Relaxed structures from a DFT study of an O vacancy holding one H in amorphous In-Ti oxide (In:Ti = 5:1)

They can include metastable forms and reference structures, such as a clean host or a free molecule. Learned potentials proposed many of the starting structures, and made any amorphous part.

A periodic cell (HIn50O94Ti10, charge +1), relaxed in r2SCAN:
155
Lattice="12.6087 0 0 0 12.6087 0 0 0 12.6087" pbc="T T T"
In 4.737 3.659 0.131
O 10.698 0.153 0.297
In 11.897 2.089 0.282
In 2.714 0.649 0.373
O 0.028 4.193 0.377
O 1.008 9.799 0.545
O 7.678 8.166 0.604
O 6.741 3.629 0.675
O 11.402 7.006 0.749
In 12.34 11.438 0.655
In 3.04 9.958 0.939
O 0.719 0.68 1.024
Ti 9.104 9.405 1.034
O 6.495 0.404 1.061
In 8.702 0.049 1.181
O 1.848 6.929 1.239
O 3.937 2.012 1.298
O 4.715 5.785 1.318
O 10.923 10.035 1.518
In 8.152 6.363 1.619
O 8.665 2.08 1.688
In 1.587 4.702 1.687
O 8.162 10.704 1.701
O 5.337 9.837 1.885
O 3.047 11.904 2.028
O 9.966 5.204 2.08
In 5.155 11.97 2.185
O 11.463 2.241 2.358
In 6.674 2.405 2.421
O 9.43 7.944 2.509
Ti 11.319 6.621 2.763
H 9.59 12.358 2.923
O 1.706 3.014 3.031
In 9.886 3.322 3.001
O 2.887 9.372 3.021
O 0.03 5.431 3.094
Ti 4.814 5.585 3.064
O 6.782 5.982 3.084
O 12.538 8.171 3.133
Ti 11.715 9.804 3.135
O 0.226 11.229 3.108
O 5.078 3.719 3.154
In 2.066 7.485 3.275
In 3.61 2.18 3.419
O 2.826 5.414 3.389
O 5.495 0.976 3.495
In 0.273 1.316 3.494
Ti 5.048 9.249 3.645
O 4.497 7.469 3.819
In 2.265 11.185 3.93
O 7.94 3.319 3.952
O 4.601 11.07 4.133
O 2.107 0.666 4.389
O 10.638 6.739 4.445
O 6.733 9.055 4.351
O 10.412 9.947 4.417
In 8.983 8.173 4.571
In 1.216 4.48 4.656
In 9.718 12.043 4.665
In 7.154 5.006 4.9
O 11.572 0.401 5.008
O 8.221 0.861 5.12
O 0.053 2.751 5.164
O 10.166 3.563 5.204
O 5.154 5.324 5.274
O 2.121 7.282 5.345
In 5.246 0.07 5.388
O 4.278 1.916 5.622
Ti 8.579 2.486 5.698
O 8.447 6.282 5.783
O 1.415 10.571 5.834
In 4.141 7.075 6.045
O 4.19 9.279 6.061
O 2.319 3.528 6.203
O 0.139 5.463 6.202
In 10.601 5.525 6.158
In 2.322 1.258 6.446
In 6.558 9.472 6.431
Ti 11.66 2.234 6.532
In 4.417 3.803 6.492
O 8.55 8.806 6.515
O 6.53 11.558 6.462
In 12.281 11.571 6.486
O 7.227 3.433 6.561
In 0.626 7.569 6.691
O 10.048 11.504 6.689
O 3.522 12.029 6.674
O 9.814 1.963 7.062
Ti 2.995 10.259 7.053
O 11.251 7.802 7.178
O 0.171 0.837 7.278
O 5.938 7.597 7.328
O 3.53 5.582 7.428
In 1.389 4.517 7.85
In 8.063 6.771 7.82
In 10.037 9.564 7.757
O 1.884 8.827 7.923
O 12.075 3.342 7.977
O 9.857 5.511 8.105
In 9.298 0.254 8.158
O 11.934 10.359 8.202
O 2.312 1.821 8.402
O 7.362 0.954 8.505
O 5.018 3.299 8.487
In 6.096 11.857 8.461
O 0.818 6.481 8.619
O 6.815 9.901 8.589
In 7.111 3.118 8.67
O 4.09 10.278 8.662
O 6.793 5.443 8.996
In 5.239 8.57 9.141
O 1.432 11.607 9.074
In 11.202 6.837 9.176
O 9.233 8.054 9.201
In 4.401 5.275 9.295
O 9.259 11.063 9.306
In 0.651 0.987 9.461
O 10.762 0.959 9.583
Ti 1.882 7.813 9.623
O 2.522 4.181 9.67
O 3.675 7.302 9.655
O 4.826 0.096 9.78
In 3.784 2.052 9.803
In 10.731 3.194 9.83
Ti 0.27 10.241 9.787
O 8.57 3.336 10.073
O 12.363 8.38 10.259
In 8.111 9.552 10.318
In 3.172 11.394 10.27
O 11.535 5.197 10.519
O 1.972 9.489 10.487
O 6.567 8.004 10.696
O 0.044 2.52 10.782
O 2.363 0.825 10.943
In 7.088 5.982 10.992
In 10.069 12.063 11.006
In 1.041 4.472 11.122
O 12.112 11.273 11.068
O 1.614 6.654 11.214
O 5.291 2.232 11.257
O 5.074 5.368 11.286
O 6.553 10.731 11.303
In 6.072 0.182 11.593
O 8.242 0.616 11.675
O 9.411 10.038 11.914
In 8.239 2.755 12.119
O 10.275 3.154 12.08
O 3.923 11.511 12.242
O 8.587 5.591 12.293
In 3.465 6.536 12.373
O 4.047 8.519 12.413
O 2.755 4.417 12.549
In 10.718 5.187 12.529
In 0.411 7.928 12.471
In 5.993 9.177 12.561

A periodic cell (HIn50O94Ti10, charge +1), relaxed in r2SCAN:
155
Lattice="12.6087 0 0 0 12.6087 0 0 0 12.6087" pbc="T T T"
In 4.734 3.636 0.076
O 10.658 0.124 0.308
In 11.891 2.078 0.264
In 2.694 0.637 0.36
O 0.022 4.18 0.37
O 6.756 3.636 0.637
O 0.944 9.756 0.62
O 7.706 8.188 0.661
In 12.296 11.41 0.685
O 11.383 7.019 0.765
O 6.45 0.421 0.895
In 8.615 0.051 1.036
O 0.693 0.651 0.984
In 2.997 9.941 0.957
Ti 9.13 9.439 1.075
O 3.912 2.039 1.242
O 1.846 6.921 1.242
O 4.728 5.768 1.314
In 8.174 6.364 1.62
O 8.107 10.761 1.623
O 8.669 1.997 1.743
In 1.585 4.684 1.678
O 10.852 10.173 1.796
O 5.354 9.819 1.901
O 3.11 11.948 2.041
O 9.967 5.199 2.081
In 5.209 11.948 2.092
O 11.469 2.219 2.345
In 6.7 2.469 2.4
O 9.438 7.975 2.566
Ti 11.354 6.658 2.787
O 1.697 2.975 2.995
In 9.922 3.32 3.03
O 2.908 9.396 3.043
O 0.024 5.419 3.092
Ti 4.796 5.592 3.061
O 6.802 6.019 3.1
O 12.582 8.164 3.145
O 0.395 11.355 3.099
O 5.083 3.723 3.165
O 5.531 1 3.345
In 2.095 7.479 3.279
Ti 11.921 9.893 3.272
In 3.615 2.155 3.381
O 2.821 5.391 3.387
In 0.246 1.227 3.489
H 8.733 11.354 3.475
Ti 5.053 9.259 3.663
O 4.464 7.465 3.803
O 7.955 3.35 3.944
In 2.43 11.251 3.952
O 4.724 11.119 4.145
O 2.145 0.702 4.406
O 6.713 8.942 4.364
O 10.608 6.691 4.456
In 1.199 4.391 4.628
In 8.834 7.982 4.56
In 9.488 12.011 4.839
In 7.126 4.998 4.897
O 11.172 10.085 4.879
O 11.339 0.45 4.951
O 0.01 2.691 5.129
O 7.936 0.948 5.165
O 10.146 3.559 5.23
In 5.677 0.206 5.251
O 5.139 5.331 5.267
O 2.123 7.33 5.35
O 4.397 1.856 5.588
Ti 8.537 2.528 5.747
O 8.411 6.249 5.843
O 1.577 10.748 5.878
In 4.131 7.071 6.055
O 4.233 9.266 6.083
O 2.335 3.437 6.151
O 0.167 5.395 6.191
In 10.623 5.496 6.192
In 12.178 11.459 6.321
In 4.402 3.774 6.44
O 8.613 8.887 6.381
O 6.655 11.509 6.425
In 2.456 1.124 6.458
Ti 11.624 2.107 6.473
In 6.599 9.433 6.451
O 7.229 3.482 6.613
In 0.621 7.501 6.701
O 9.94 11.536 6.791
O 3.776 12.015 6.877
O 9.743 1.887 7.047
Ti 3.014 10.25 7.066
O 0.148 0.716 7.164
O 11.238 7.689 7.193
O 3.503 5.547 7.399
O 5.975 7.554 7.359
In 10.041 9.525 7.723
In 1.378 4.403 7.819
O 12.059 3.234 7.945
In 8.033 6.65 7.891
O 1.878 8.804 7.909
O 9.85 5.428 8.14
O 11.94 10.297 8.133
In 9.139 0.232 8.232
In 5.741 11.833 8.263
O 2.246 1.807 8.361
O 4.944 3.268 8.441
O 7.182 0.887 8.541
O 0.832 6.417 8.618
O 6.741 9.946 8.594
In 7.007 3.04 8.731
O 4.038 10.22 8.739
O 6.743 5.375 9.052
O 9.171 8.038 9.149
O 1.387 11.589 9.088
In 11.185 6.8 9.188
In 5.245 8.547 9.16
In 4.372 5.246 9.272
O 9.289 11.014 9.35
In 0.57 0.968 9.382
O 10.744 0.932 9.552
O 3.667 7.276 9.635
Ti 1.871 7.77 9.599
O 2.507 4.133 9.66
Ti 0.236 10.201 9.749
O 4.736 0.072 9.808
In 3.712 2.046 9.796
In 10.717 3.189 9.784
O 8.564 3.285 10.028
O 12.315 8.338 10.242
In 8.09 9.571 10.312
In 3.09 11.368 10.304
O 11.523 5.178 10.53
O 1.906 9.438 10.495
O 6.57 7.993 10.726
O 0.01 2.505 10.751
O 2.318 0.847 10.935
In 7.04 5.965 11.035
In 10.126 12.035 10.986
O 5.356 2.295 11.13
In 1.025 4.452 11.108
O 12.112 11.21 11.083
O 1.601 6.632 11.208
O 5.03 5.365 11.28
In 6.137 0.202 11.419
O 6.583 10.72 11.359
O 8.274 0.642 11.567
O 9.467 9.978 11.954
In 8.239 2.771 12.073
O 10.261 3.149 12.084
O 8.583 5.592 12.285
O 3.803 11.444 12.252
In 3.451 6.526 12.379
In 0.4 7.907 12.448
O 4.042 8.505 12.44
O 2.744 4.413 12.533
In 10.719 5.178 12.549
In 5.997 9.157 12.585

A periodic cell (HIn50O94Ti10, charge +1), relaxed in HSE06:
155
Lattice="12.6087 0 0 0 12.6087 0 0 0 12.6087" pbc="T T T"
In 4.706 3.609 0.125
O 10.667 0.127 0.292
In 11.876 2.055 0.316
In 2.695 0.6 0.366
O 0.012 4.162 0.381
O 0.987 9.761 0.515
O 7.652 8.163 0.612
In 12.304 11.396 0.648
O 6.699 3.555 0.668
O 11.399 6.957 0.752
In 3.004 9.922 0.938
O 0.696 0.625 0.953
Ti 9.077 9.399 1.03
O 6.466 0.351 1.088
In 8.695 0.031 1.197
O 1.823 6.888 1.249
O 3.877 1.984 1.293
O 4.687 5.752 1.331
O 10.904 9.987 1.499
In 8.133 6.37 1.627
O 8.627 2.05 1.689
In 1.56 4.678 1.699
O 8.176 10.696 1.717
O 5.321 9.809 1.9
O 3.031 11.863 2.02
O 9.941 5.192 2.074
In 5.127 11.927 2.207
O 11.432 2.205 2.386
In 6.63 2.366 2.424
O 9.396 7.936 2.508
Ti 11.308 6.584 2.759
H 9.649 12.336 2.922
In 9.83 3.308 2.965
O 2.864 9.336 3.016
O 1.67 3.002 3.069
O 5.021 3.684 3.131
O 0 5.4 3.104
Ti 4.798 5.542 3.058
O 6.756 5.92 3.062
O 12.516 8.127 3.115
Ti 11.695 9.754 3.11
O 0.218 11.139 3.078
In 2.053 7.455 3.279
In 3.575 2.151 3.407
O 2.796 5.389 3.393
O 5.444 0.942 3.503
In 0.245 1.36 3.571
Ti 5.016 9.215 3.645
O 4.487 7.431 3.816
O 7.866 3.272 3.938
In 2.227 11.157 3.916
O 4.556 11.029 4.132
O 2.092 0.649 4.386
O 10.624 6.743 4.428
O 6.677 9.048 4.357
O 10.415 9.931 4.397
In 8.993 8.18 4.573
In 1.192 4.472 4.676
In 9.79 12.037 4.665
In 7.163 4.988 4.893
O 11.658 0.326 5.037
O 8.33 0.869 5.116
O 10.049 3.675 5.114
O 12.578 2.771 5.22
O 5.157 5.272 5.277
O 2.111 7.248 5.347
In 5.174 0.021 5.387
O 4.266 1.899 5.635
Ti 8.624 2.504 5.667
O 8.407 6.316 5.763
O 1.413 10.53 5.83
In 4.145 7.036 6.027
In 10.579 5.529 6.12
O 4.178 9.231 6.06
O 2.284 3.51 6.223
O 0.115 5.456 6.209
In 6.552 9.467 6.427
In 2.353 1.22 6.452
In 4.382 3.782 6.502
O 8.55 8.847 6.491
In 12.318 11.527 6.532
O 6.491 11.552 6.45
O 7.308 3.442 6.568
Ti 11.747 2.176 6.651
In 0.621 7.562 6.688
O 10.092 11.5 6.698
O 3.485 11.981 6.663
O 9.91 1.968 7.008
Ti 2.999 10.198 7.042
O 11.263 7.832 7.181
O 0.246 0.796 7.321
O 5.942 7.596 7.322
O 3.538 5.562 7.426
In 1.371 4.541 7.85
In 8.061 6.773 7.809
In 10.031 9.565 7.763
O 1.877 8.802 7.91
In 9.341 0.272 8.131
O 12.131 3.304 8.053
O 9.862 5.547 8.06
O 11.925 10.355 8.249
O 7.418 0.991 8.448
O 2.412 1.767 8.403
O 5.046 3.31 8.492
In 6.216 11.885 8.459
O 0.802 6.483 8.614
O 6.783 9.899 8.591
In 7.152 3.167 8.65
O 4.039 10.223 8.65
O 6.831 5.444 9.004
In 5.224 8.546 9.12
In 11.201 6.823 9.157
O 9.213 8.065 9.178
O 1.39 11.613 9.191
In 4.343 5.248 9.314
O 9.202 11.082 9.296
In 0.765 1.016 9.506
O 10.715 0.958 9.597
O 3.655 7.288 9.634
Ti 1.87 7.799 9.622
O 2.466 4.184 9.655
O 4.888 0.024 9.774
In 3.887 1.975 9.778
Ti 0.239 10.216 9.831
In 10.737 3.143 9.894
O 8.577 3.309 10.088
O 12.353 8.344 10.264
In 8.084 9.539 10.312
In 3.19 11.355 10.252
O 11.508 5.168 10.521
O 1.949 9.452 10.468
O 6.54 7.993 10.686
O 0.043 2.477 10.815
O 2.446 0.84 10.94
In 7.058 5.981 10.994
In 10.029 12.051 11.002
In 1.028 4.447 11.138
O 12.028 11.189 11.094
O 1.612 6.638 11.214
O 5.302 2.175 11.276
O 5.053 5.339 11.28
O 6.536 10.695 11.333
In 6.069 0.131 11.629
O 8.212 0.594 11.698
O 9.358 10.02 11.914
In 8.213 2.721 12.119
O 10.254 3.129 12.117
O 3.869 11.454 12.228
O 8.545 5.587 12.304
In 3.44 6.502 12.398
In 10.687 5.165 12.525
In 0.398 7.885 12.477
O 4.031 8.474 12.45
O 2.736 4.395 12.563
In 5.964 9.147 12.569

A periodic cell (HIn50O94Ti10, charge -1), relaxed in r2SCAN:
155
Lattice="12.6087 0 0 0 12.6087 0 0 0 12.6087" pbc="T T T"
In 4.745 3.635 0.052
In 11.9 2.024 0.263
O 0.043 4.143 0.31
O 10.684 0.107 0.358
In 2.708 0.62 0.367
O 1.026 9.782 0.461
O 6.75 3.642 0.627
O 7.726 8.128 0.572
O 11.406 6.972 0.662
In 12.279 11.339 0.8
In 3.041 9.928 0.943
O 6.548 0.384 1.022
O 0.716 0.619 1.022
Ti 9.188 9.394 1.06
O 3.931 2.026 1.235
O 1.87 6.914 1.172
O 4.697 5.765 1.256
In 8.796 0.011 1.425
In 8.145 6.314 1.548
In 1.588 4.689 1.626
O 8.681 2.098 1.661
O 8.138 10.646 1.682
O 10.875 10.046 1.794
O 5.338 9.79 1.889
O 9.976 5.179 2.017
O 3.128 11.915 2.028
In 5.234 11.929 2.15
O 11.461 2.235 2.33
In 6.675 2.428 2.361
O 9.426 7.829 2.447
Ti 11.307 6.628 2.69
O 12.586 8.139 2.933
O 1.699 3.009 2.977
In 9.891 3.335 2.988
O 0.011 5.409 3.016
Ti 4.798 5.578 3.006
O 6.757 5.967 3.015
O 2.911 9.39 3.039
O 5.049 3.721 3.104
O 0.35 11.142 3.064
In 2.092 7.476 3.218
O 2.808 5.409 3.338
O 5.514 1 3.392
In 3.616 2.157 3.383
In 0.279 1.332 3.493
Ti 11.865 9.72 3.475
Ti 5.077 9.25 3.671
O 4.488 7.457 3.776
O 7.89 3.331 3.902
In 2.362 11.238 3.904
O 4.742 11.105 4.142
H 10.034 9.735 4.214
O 2.181 0.725 4.331
O 6.759 8.964 4.335
O 10.716 6.805 4.411
In 9.569 12.177 4.44
In 8.95 8.142 4.515
In 1.177 4.455 4.601
In 7.129 5.024 4.849
O 11.588 0.357 4.925
O 12.547 2.78 5.109
O 10.057 3.682 5.128
O 7.926 0.979 5.163
O 5.128 5.306 5.237
In 5.692 0.182 5.305
O 2.104 7.336 5.29
O 12.293 9.595 5.283
O 4.38 1.877 5.574
Ti 8.546 2.563 5.693
O 8.453 6.289 5.693
In 4.113 7.068 6
O 4.267 9.265 6.001
O 1.848 11.203 6.021
O 2.274 3.492 6.14
O 0.136 5.533 6.12
In 10.607 5.548 6.112
In 2.558 0.92 6.434
In 4.338 3.771 6.429
In 6.615 9.444 6.429
O 6.833 11.49 6.387
In 12.261 11.462 6.363
Ti 11.723 2.123 6.535
In 0.492 7.809 6.477
O 8.57 8.725 6.527
O 10.007 11.452 6.538
O 7.286 3.537 6.586
O 9.85 1.871 6.914
O 4.139 12.057 6.906
Ti 3.136 10.245 7.077
O 0.19 0.748 7.246
O 11.178 7.757 7.219
O 5.946 7.567 7.299
O 3.5 5.573 7.366
In 1.353 4.61 7.726
O 1.944 8.879 7.749
In 10.043 9.565 7.729
In 8.078 6.753 7.769
O 12.096 3.301 7.946
In 9.217 0.172 8.039
O 9.832 5.472 8.056
O 11.937 10.376 8.218
O 2.452 1.66 8.317
In 5.912 11.875 8.256
O 7.291 0.951 8.4
O 4.995 3.289 8.428
O 0.794 6.566 8.516
O 6.757 9.931 8.596
In 7.083 3.1 8.673
O 4.068 10.2 8.725
O 6.777 5.423 8.942
In 5.277 8.516 9.136
In 4.361 5.24 9.235
In 11.181 6.818 9.15
O 9.201 8.026 9.208
O 1.419 11.617 9.177
O 9.269 11.034 9.28
In 0.736 1.006 9.39
O 10.634 0.946 9.511
O 2.454 4.155 9.543
Ti 1.862 7.791 9.517
O 3.659 7.278 9.572
In 3.88 1.964 9.759
In 10.716 3.129 9.781
Ti 0.214 10.248 9.827
O 4.878 0.007 9.854
O 8.553 3.342 10.059
O 12.322 8.364 10.252
In 8.117 9.549 10.316
In 3.167 11.353 10.301
O 1.935 9.441 10.402
O 11.544 5.147 10.453
O 0.031 2.447 10.731
O 6.575 7.956 10.69
O 2.428 0.893 10.939
In 7.106 5.932 10.927
In 1.038 4.42 11.047
In 10.052 12.074 11.009
O 1.618 6.634 11.126
O 12.06 11.245 11.126
O 5.421 2.25 11.169
O 5.064 5.346 11.217
O 6.593 10.665 11.367
In 6.202 0.131 11.548
O 8.293 0.596 11.67
O 9.472 9.999 11.926
O 10.294 3.103 12.034
In 8.253 2.703 12.097
O 8.603 5.542 12.227
O 3.855 11.45 12.25
In 3.46 6.521 12.295
In 0.42 7.91 12.407
O 4.058 8.499 12.389
O 2.753 4.399 12.469
In 10.731 5.14 12.474
In 6.026 9.102 12.587

A periodic cell (HIn50O94Ti10, charge -1), relaxed in HSE06:
155
Lattice="12.6087 0 0 0 12.6087 0 0 0 12.6087" pbc="T T T"
In 4.745 3.605 0.017
In 2.728 0.606 0.333
In 11.91 2.027 0.291
O 0.03 4.126 0.332
O 10.684 0.127 0.378
O 1.008 9.741 0.428
O 6.771 3.579 0.566
O 11.426 6.933 0.689
O 7.674 8.266 0.695
In 12.303 11.326 0.751
O 6.277 0.523 0.897
O 0.722 0.586 0.906
In 3.007 9.921 0.934
Ti 9.109 9.53 1.113
O 3.786 2.111 1.227
O 4.705 5.731 1.242
O 1.849 6.886 1.169
In 1.59 4.667 1.632
In 8.158 6.42 1.562
O 8.667 1.971 1.663
O 8.163 10.857 1.721
O 10.846 10.154 1.827
O 5.336 9.784 1.877
In 9.338 0 1.999
O 9.957 5.203 2.029
O 3.157 11.908 1.999
In 5.274 11.899 2.118
In 6.655 2.349 2.285
O 11.393 2.135 2.381
O 9.438 7.91 2.461
Ti 11.321 6.638 2.69
In 9.82 3.34 2.928
O 12.566 8.156 2.93
O 1.65 3.021 3.035
O 0.012 5.431 3.029
Ti 4.811 5.535 2.977
O 6.763 5.937 2.981
O 2.905 9.375 3.02
O 0.391 11.105 3.038
O 5.049 3.692 3.063
In 2.1 7.461 3.197
O 2.82 5.392 3.309
O 5.512 0.962 3.384
In 3.604 2.154 3.36
Ti 11.885 9.745 3.471
In 0.261 1.4 3.614
Ti 5.077 9.23 3.644
O 4.496 7.439 3.748
O 7.842 3.273 3.866
In 2.385 11.244 3.867
O 4.729 11.073 4.117
H 10.041 9.821 4.246
O 2.182 0.722 4.329
O 6.745 8.968 4.316
O 10.705 6.826 4.401
In 8.965 8.159 4.52
In 1.157 4.486 4.617
In 9.662 12.181 4.704
In 7.155 4.998 4.807
O 11.687 0.295 5.013
O 9.976 3.752 5.051
O 8.025 0.963 5.151
O 12.498 2.805 5.204
O 5.152 5.274 5.21
In 5.674 0.143 5.274
O 2.089 7.284 5.26
O 12.315 9.623 5.274
O 4.372 1.879 5.549
Ti 8.586 2.57 5.664
O 8.418 6.313 5.672
In 4.124 7.037 5.952
O 4.286 9.213 5.974
O 1.911 11.216 6.029
O 2.262 3.561 6.141
O 0.099 5.54 6.131
In 10.58 5.558 6.078
O 6.855 11.477 6.327
In 2.635 0.849 6.423
In 4.32 3.773 6.411
In 6.63 9.437 6.407
In 12.35 11.423 6.447
In 0.492 7.804 6.456
O 8.598 8.768 6.498
O 7.357 3.535 6.575
Ti 11.78 2.095 6.657
O 10.046 11.482 6.65
O 9.911 1.87 6.882
O 4.212 12.036 6.88
Ti 3.167 10.174 7.048
O 11.198 7.793 7.232
O 0.203 0.718 7.344
O 5.985 7.575 7.293
O 3.538 5.59 7.354
In 1.337 4.64 7.723
O 1.975 8.863 7.675
In 8.074 6.759 7.755
In 10.039 9.565 7.769
O 12.12 3.294 8.017
O 9.838 5.521 8.018
In 9.241 0.226 8.137
In 5.968 11.893 8.212
O 7.3 0.987 8.309
O 2.503 1.631 8.276
O 11.954 10.339 8.255
O 5.015 3.311 8.389
O 0.795 6.59 8.508
O 6.744 9.943 8.573
In 7.107 3.13 8.659
O 4.047 10.162 8.692
O 6.799 5.425 8.938
In 11.18 6.821 9.139
In 5.301 8.502 9.114
In 4.339 5.226 9.231
O 9.177 8.045 9.187
O 9.258 11.03 9.303
O 1.349 11.634 9.305
In 0.818 1.05 9.437
O 2.411 4.187 9.518
O 3.667 7.285 9.538
Ti 1.883 7.768 9.512
O 10.598 0.968 9.583
In 3.936 1.937 9.701
O 4.893 12.581 9.808
In 10.71 3.117 9.852
Ti 0.164 10.222 9.884
O 8.552 3.38 10.078
In 3.166 11.338 10.245
O 12.265 8.347 10.293
O 1.896 9.408 10.339
In 8.092 9.55 10.317
O 11.523 5.147 10.472
O 6.575 7.932 10.693
O 0.031 2.452 10.759
O 2.487 0.953 10.911
In 7.1 5.886 10.921
O 5.398 2.281 11.107
In 1.031 4.412 11.06
O 1.627 6.642 11.108
In 9.961 12.062 11.085
O 5.051 5.343 11.197
O 11.954 11.176 11.161
O 6.53 10.624 11.338
O 8.199 0.613 11.364
In 6.188 0.095 11.506
O 9.388 10.027 11.966
In 8.244 2.55 12.088
O 10.264 3.099 12.097
O 8.605 5.707 12.242
O 3.74 11.4 12.196
In 3.448 6.495 12.314
In 0.406 7.872 12.396
O 4.021 8.466 12.415
O 2.737 4.414 12.459
In 10.69 5.143 12.481
In 5.97 9.079 12.554

A periodic cell (In50O95Ti10), relaxed in r2SCAN:
155
Lattice="12.6087 0 0 0 12.6087 0 0 0 12.6087" pbc="T T T"
In 4.71 3.656 0.07
In 11.875 2.075 0.292
O 0.011 4.173 0.343
O 10.678 0.173 0.358
In 2.681 0.652 0.37
O 1.054 9.815 0.417
O 6.717 3.656 0.621
O 11.403 6.985 0.716
O 7.721 8.343 0.726
In 12.308 11.373 0.805
In 8.63 0.078 1.044
O 6.461 0.377 0.955
O 0.695 0.664 1.035
In 3.035 9.95 0.951
O 1.844 6.926 1.203
O 3.917 2.033 1.264
O 4.702 5.776 1.272
Ti 9.207 9.587 1.272
O 8.631 2.069 1.62
In 8.132 6.451 1.581
In 1.553 4.707 1.666
O 10.997 9.979 1.682
O 5.337 9.836 1.911
O 9.924 5.232 2.038
O 3.074 11.918 2.015
O 8.416 10.972 2.134
In 5.17 11.962 2.144
O 11.419 2.227 2.364
In 6.651 2.445 2.363
O 9.432 7.921 2.505
Ti 11.297 6.673 2.738
In 9.839 3.351 2.918
O 1.64 3.01 3.003
Ti 4.79 5.588 3.026
O 6.753 5.995 3.04
O 12.548 8.144 2.994
O 2.889 9.385 3.048
O 0.325 11.188 3.041
O 5.038 3.728 3.126
O 12.581 5.415 3.063
In 2.058 7.476 3.258
O 5.526 0.996 3.403
In 3.57 2.186 3.391
O 2.802 5.409 3.352
In 0.218 1.257 3.505
Ti 11.847 9.768 3.553
Ti 5.051 9.254 3.686
O 7.884 3.363 3.847
O 4.49 7.473 3.789
In 2.312 11.227 3.909
O 4.642 11.114 4.133
O 10.075 10.001 4.24
O 2.142 0.718 4.327
O 6.743 9.019 4.363
O 10.664 6.85 4.455
In 1.098 4.41 4.622
In 8.912 8.174 4.563
O 8.391 0.934 4.672
In 9.587 11.915 4.8
O 11.545 0.141 4.873
In 7.14 5.011 4.862
O 12.496 2.679 5.146
O 10.034 3.734 5.121
In 5.503 0.112 5.287
O 5.142 5.321 5.267
O 2.123 7.303 5.323
O 12.528 9.588 5.302
O 4.305 1.895 5.541
Ti 8.676 2.517 5.56
O 8.414 6.304 5.75
In 4.128 7.085 6.027
O 4.293 9.285 6.005
O 0.102 5.521 6.148
O 1.901 11.285 6.082
O 2.224 3.501 6.162
In 10.574 5.613 6.159
O 6.913 11.605 6.282
In 2.514 0.926 6.439
In 4.293 3.786 6.409
In 6.618 9.519 6.446
In 12.33 11.404 6.438
O 7.328 3.386 6.48
In 0.507 7.805 6.497
Ti 11.724 2.134 6.642
O 8.564 8.769 6.57
O 10.059 11.457 6.787
O 9.847 1.829 6.895
O 4.19 12.097 6.919
Ti 3.143 10.229 7.103
O 11.175 7.76 7.243
O 0.139 0.727 7.28
O 5.957 7.629 7.342
O 3.486 5.583 7.38
In 1.361 4.648 7.749
O 1.989 8.881 7.737
In 8.058 6.815 7.804
In 10.042 9.549 7.829
O 12.084 3.335 8.003
O 9.808 5.518 8.111
In 9.24 0.227 8.18
In 5.945 11.956 8.223
O 2.393 1.675 8.315
O 11.978 10.302 8.264
O 7.314 0.987 8.411
O 5.003 3.305 8.39
O 0.8 6.597 8.538
In 7.106 3.149 8.582
O 6.77 10.027 8.588
O 4.069 10.232 8.737
O 6.758 5.439 8.935
In 4.379 5.258 9.232
In 11.188 6.846 9.192
In 5.301 8.584 9.165
O 1.393 11.633 9.207
O 9.187 8.085 9.277
In 0.71 1.018 9.445
O 9.294 11.055 9.384
Ti 1.907 7.784 9.549
O 10.68 1.005 9.558
O 2.464 4.164 9.571
O 3.695 7.305 9.566
In 3.828 2.036 9.738
O 4.834 0.07 9.788
In 10.715 3.205 9.831
Ti 0.224 10.232 9.884
O 8.54 3.382 10.024
O 12.278 8.385 10.334
In 3.159 11.402 10.295
O 1.951 9.441 10.384
In 8.109 9.62 10.406
O 11.542 5.187 10.497
O 6.592 7.997 10.726
O 0.019 2.491 10.771
O 2.407 0.929 10.944
In 7.076 5.946 10.929
In 10.114 12.113 11.03
In 1.037 4.444 11.083
O 1.627 6.66 11.144
O 5.347 2.281 11.175
O 5.042 5.371 11.226
O 12.07 11.266 11.163
O 6.528 10.707 11.369
In 6.081 0.175 11.499
O 8.229 0.658 11.578
In 8.196 2.783 12.051
O 10.245 3.161 12.061
O 9.299 10.244 12.122
O 3.865 11.5 12.24
O 8.565 5.657 12.257
In 3.444 6.534 12.343
O 4.04 8.514 12.402
O 2.726 4.417 12.508
In 10.699 5.191 12.515
In 0.399 7.934 12.456
In 5.991 9.131 12.597
